Calculated properties

In3Ga2As2Bi3 [R3m, No. 160], constrained to the In3Ga2As2Sb3 lattice
functional: GAM
calculated band gap: 0.00 eV

karrooite (MgTi2O5) [Cmcm]
functional: DFT-LDA
calculated band gap: 2.75 eV
observed: band gap 3.4 eV (pseudobrookite)